First-principles data

MgTa2O6 [P321, No. 150] was studied in r2SCAN (remark: without LO-TO splitting), where its highest-frequency Γ mode without LO–TO splitting equals 892 cm⁻¹.
Within HSE06 + spin-orbit coupling, p-type carriers in ZnC4N2H4I2 [P21/m, No. 11] is found to have a thermoelectric power at 900 K and a carrier density of 1e+18 cm⁻³ of 768 μV/K, a thermoelectric power at 900 K and a carrier density of 1e+19 cm⁻³ of 570 μV/K, a thermoelectric power at 900 K and a carrier density of 1e+20 cm⁻³ of 371 μV/K and a thermoelectric power at 900 K and a carrier density of 1e+21 cm⁻³ of 169 μV/K.
P-type carriers in MgHfN2 [R-3m, No. 166] was studied in r2SCAN + spin-orbit coupling, where its thermoelectric power at room temperature and a carrier density of 1e+18 cm⁻³ equals 526 μV/K, its thermoelectric power at room temperature and a carrier density of 1e+19 cm⁻³ equals 338 μV/K, its thermoelectric power at room temperature and a carrier density of 1e+20 cm⁻³ equals 195 μV/K and its thermoelectric power at room temperature and a carrier density of 1e+21 cm⁻³ equals 80 μV/K.
Within r2SCAN + spin-orbit coupling, holes in YMoB4 [Pbam] (remark: The undoped crystal's own electrons and holes change the coefficient by 10 μV/K or more up to 10¹⁸ per cm³ at 300 K, up to 10¹⁹ at 600 K and up to 10²⁰ at 900 K, and the second set's often at heavier doping and lower temperature too. Those values, of which some even have their sign reversed, hang on the gap, and on giving electrons and holes the same relaxation time. r2SCAN usually makes a gap too narrow. HSE06 gives these bands a gap of 0.54 eV) is found to have a thermoelectric power at 900 K and a carrier density of 1e+18 cm⁻³ of -11 μV/K, a thermoelectric power at 900 K and a carrier density of 1e+19 cm⁻³ of 14 μV/K, a thermoelectric power at 900 K and a carrier density of 1e+20 cm⁻³ of 169 μV/K and a thermoelectric power at 900 K and a carrier density of 1e+21 cm⁻³ of 120 μV/K.
Within r2SCAN, SrYCuS3 [P21/m, No. 11] is found to have a phonon cut-off frequency ν_max of 326 cm⁻¹, a highest long-wavelength LO phonon frequency ωLO of 324 cm⁻¹, an average phonon frequency of 178 cm⁻¹, a Debye temperature from the mean lattice vibrational frequency of 341 K, a width of the largest phonon bandgap of 0 cm⁻¹ and a vibrational zero-point energy of 33.1 meV per atom.
Within r2SCAN, Hf3Pd4Sb4 [I-42m, No. 121] is found to have a static εr of 20.
NiIn2 [Fm-3m, No. 225] was studied in r2SCAN, where its transition temperature Tc calculated with μ* set to 0.10 equals 0.00 K and its transition temperature Tc calculated with μ* set to 0.16 equals 0.00 K.
Within r2SCAN + spin-orbit coupling, ordered Mg0.25Hg0.25Cd0.5S [I-42m, No. 121] is found to have a Sa (undoped, 900 K) of -605 μV/K and a Sc (undoped, 900 K) of -580 μV/K.